Simulation summary

| compound | symmetry | system | method | remark | result |
|---|---|---|---|---|---|
| SiO2 on Si0.75Ge0.25(001) pseudomorphic to Si | - | Ge atom (bonded to 2 Si at 2.40 to 2.41 Å and 1 Ge at 2.58 Å; 2.0 Å from the defect's centre; 8.1 Å into the Si0.75Ge0.25 from the other interface) at a Si vacancy (charge 0; 8.9 Å into the Si0.75Ge0.25 from the interface) in a stack | HSE06 ΔSCF | atoms' shifts narrowly missed their lab check; one small model of the interface; the alloy is an ordered stand-in | ΔBE(Ge 2p) vs. the interior average of defect-free Si0.75Ge0.25 0.06 eV |
| Nb | Im-3m | freestanding 1.17 nm (110) film, 5-atomic-layer slab, ordered N adsorption on the top side at a coverage of 6.4 × 10¹⁴ atoms/cm², conduction along [1-1-1] at 300 K | PBEsol on rescaled r²SCAN geometries | not checked against measurements; functionals differ widely on its moments | width-normalized ballistic conductance at ΔEF = -0.2 eV 16.1 G₀/nm; width-normalized ballistic conductance at ΔEF = -0.1 eV 16.7 G₀/nm; width-normalized ballistic conductance at ΔEF = +0.1 eV 15.5 G₀/nm; width-normalized ballistic conductance at ΔEF = +0.2 eV 15.1 G₀/nm |